{"compound": "O vacancy with 2 N in place of 2 O beside it near the interface of Al2O3 on cation-terminated In0.5Ga0.5As(001)", "system": "0.1 Å deep in In0.5Ga0.5As, from interface 1 at its cation-terminated top (001) face bordering Al2O3", "method": "TASK", "remark": "one site in one model; the same calculation in HSE06 missed its lab check", "ε(0/-1) − E_VBM, In0.5Ga0.5As [eV]": 0.37}